1. ZnEt2 adsorbed on bare β-Si3N4(10-10), coverage 0.76 per nm², reacted: split into ZnC2H5 (on N) and C2H5 (on Si), 1 Zn-C bond opened: HSE06-D3//r²SCAN+rVV10 (remark: not checked against measurements; other products may be lower) reaction energy for chemisorption from the gas, with reaction at the surface (negative = exothermic) -5.31 eV
2. CF on the fully Si–H terminated Si(111) surface, coverage 0.87 per nm², reacted: CHF (with H from the surface, on Si): RPBE-D3//r²SCAN+rVV10 (remark: not checked against measurements) reaction energy for chemisorption from the gas, with reaction at the surface (negative = exothermic) -3.14 eV